{"formula": "Ni2PdP", "sg": "Cmcm, no. 63", "xc": "r²SCAN", "mean linear thermal expansion at 300 K in the full quasi-harmonic approximation by r2SCAN [10⁻⁶/K]": 13.5, "share of the positive part of the expansion at 300 K that modes with a negative Grüneisen parameter cancel, by r2SCAN [%]": 0.00}
{"formula": "HgZn2Te2S", "sg": "Cmc21, no. 36", "xc": "G0W0@r²SCAN (with r²SCAN's spin-orbit coupling added)", "computed least direct gap by G0W0 with spin-orbit coupling [eV]": 1.61, "computed excess of the least direct gap over the band gap by G0W0 with spin-orbit coupling [eV]": 0.00}